Crystal  Space group  Method  Result
FePtMn2Ni4  Amm2  DFT-PBEsol  average distance d$_{avg}$ from Mn to the 12 nearest atoms 2.558 Å
orthorhombic Pb$_{3}$CuMn$_{2}$Sc$_{3}$  Amm2  DFT-PBEsol  average distance d$_{avg}$ from Mn to the 12 nearest atoms 3.022 Å
monoclinic In$_{6}$MnZr$_{3}$  Pm  DFT-r2SCAN  average distance d$_{avg}$ from Mn to the 12 nearest atoms 3.095 Å; average distance d$_{avg}$ from Zr to the 12 nearest atoms 3.144 Å
orthorhombic InMn$_{5}$Ti$_{3}$  Imm2  DFT-PBEsol  average distance d$_{avg}$ from Mn to the 12 nearest atoms 2.641 Å